First-principles data

RPBE on rescaled r2SCAN geometries gives Ar bound to the O vacancy in iridium dioxide (IrO2) [P42/mnm, #136] (argon with 3 Ir and 6 O in its coordination shell) (remark: not checked against measurements) a binding energy of interstitial argon to the vacancy excluding ZPE (positive for attraction) of 3.88 eV and an energy released when the vacancy captures an interstitial Ar atom (positive if exothermic, with r²SCAN zero-point correction) of 3.89 eV.